Task: estimate the LDA+SOC result for BaAgCu₂ (space group R-3m, No. 166).
Answer: average volume per atom 21.6 Å³/atom

Task: estimate the vdW-DF-cx result for NbWB₂ (space group Amm2, No. 38).
Answer: average volume per atom 10.8 Å³/atom

Q: What does DFT (r2SCAN) give for BaTlO₃ (space group Pm-3m, No. 221)?
A: The average volume per atom is 15.8 Å³/atom.

Q: What does DFT (r2SCAN) give for Ti₃CoS₆ (space group R3, No. 146) (R3 configuration, 55% heteroatomic pairs)?
A: The average volume per atom is 17.6 Å³/atom.

Task: estimate the DFT (r2SCAN) result for SrAg₂S₂ (space group I4₁/amd, No. 141) (uniaxial strain ε = +1.5% along [100]).
Answer: average volume per atom 24.1 Å³/atom

Task: estimate the DFT-PBEsol result for ZnY₂Pd₃ (space group P4/mmm, No. 123).
Answer: average volume per atom 18.4 Å³/atom

Task: estimate the MACE-MPA-0 (machine-learned potential) result for Mn₂PtPdNi₂ (space group P4/mmm, No. 123) (pressurized to 2 GPa).
Answer: average volume per atom 13.5 Å³/atom

Q: What does DFT-PBEsol give for strontium hafnium oxide (space group P6₃mc, No. 186) (pressurized to 15 GPa)?
A: The average volume per atom is 13.3 Å³/atom.

Q: What does SevenNet-0 (machine-learned potential) give for Pb₂ZrO₂Se₂ (space group I4/mmm, No. 139)?
A: The average volume per atom is 21.2 Å³/atom.

Task: estimate the HSE06+D3 result for methane (space group I-43m, No. 217) (remark: doubtful: two programs disagree under rev-vdW-DF2).
Answer: average volume per atom 9.4 Å³/atom

Q: What does PET-OMAD-S (machine-learned potential) give for Ba₄PI₅ (space group Immm, No. 71)?
A: The average volume per atom is 44.3 Å³/atom.

Q: What does hybrid DFT (HSE06) give for Ca2Sc3Se6 (space group C2/m)?
A: The average volume per atom is 24.3 Å³/atom.

Q: What does DFT-PBEsol give for Hf₂GaN (space group R3m, No. 160)?
A: The average volume per atom is 15.1 Å³/atom.

Q: What does DFT (r2SCAN) give for Mg₄PbP₂Sb₂ (space group P4/mmm, No. 123)?
A: The average volume per atom is 26.8 Å³/atom.

Task: estimate the DFT-PBEsol result for Ga₂AlPTe₃ (space group Cm, No. 8).
Answer: average volume per atom 27.0 Å³/atom

Task: estimate the r2SCAN+rVV10 result for Ag₂In₂SnSb (space group R3m, No. 160).
Answer: average volume per atom 24.6 Å³/atom

Q: What does SevenNet-0 (machine-learned potential) give for YLu₂TaO₇ (space group Cmcm, No. 63) ((001) plane strained biaxially by +2.25%)?
A: The average volume per atom is 13.3 Å³/atom.

Task: estimate the MACE-MPA-0 (machine-learned potential) result for CaPbCu₄O₆ (space group Pmm2, No. 25).
Answer: average volume per atom 13.7 Å³/atom

Q: What does DFT (r2SCAN) give for InGa₃Al₄As₈ (space group C2, No. 5)?
A: The average volume per atom is 23.5 Å³/atom.

Task: estimate the DFT-PBEsol result for Ba₂VO₄ (space group I4/mmm, No. 139).
Answer: average volume per atom 14.4 Å³/atom

Q: What does mBEEF give for V₂Cu₅Ni (space group P-4m2, No. 115)?
A: The average volume per atom is 11.6 Å³/atom.

Task: estimate the r2SCAN+rVV10 result for PtTaNbTe₆ (space group Cm, No. 8) ((001) plane strained biaxially by -1.5%).
Answer: average volume per atom 26.7 Å³/atom

Task: estimate the r2SCAN+rVV10 result for GePb₅C₅Sn (space group Pmm2, No. 25).
Answer: average volume per atom 20.3 Å³/atom

Task: estimate the r2SCAN+D3(BJ) result for zinc gallium sulfide (space group P-3m1, No. 164) (pressurized to 8 GPa).
Answer: average volume per atom 17.8 Å³/atom